Calculated properties

Within ωB97X-D3(BJ), the gas-phase formation of Nb(PH<sub>2</sub>)Cl<sub>4</sub> and HCl from NbCl<sub>5</sub> and PH<sub>3</sub> by protonolysis is found to have a Nb-P distance (new bond in the first product) of 2.46 Å, a Nb-P Mayer bond order (new bond in the first product) of 1.17, a Hirshfeld charge on the Nb in the first product of 0.66 e, a H-Cl distance (new bond in the second product) of 1.28 Å and a H-Cl Mayer bond order (new bond in the second product) of 0.99.